Simulation summary

[PBEsol] HfZr2TiSe8 (space group Pmm2): density of electronic states g(E) within roughly 0.4 eV on either side of the Fermi level = 0.491 states/eV per atom, degree of spin polarisation around EF = 27.52 %, largest atomic spin magnetic moment = 0.446 μB
[PBEsol] In3GaAl2P6 (space group P3m1): directionally averaged hole effective mass (harmonic mean) = 0.245 m_e
[PBEsol] Ru5Rh (space group Pmm2), +3% uniaxial strain along [100]: density of electronic states g(E) within roughly 0.4 eV on either side of the Fermi level = 0.937 states/eV per atom
[HSE06@PBE] AsTaO4 (space group Cmmm): calculated band-gap energy = 2.18 eV